La4Pt2Cu5Ag in Fmm2 was studied in BEEF-vdW (remark: doubtful: the cell and its end members may not have kept one structure), where its excess enthalpy over a mechanical mixture of Pmm2 La2PtCu3 and Pmm2 La2PtAg3 equals 2.954 meV atom⁻¹.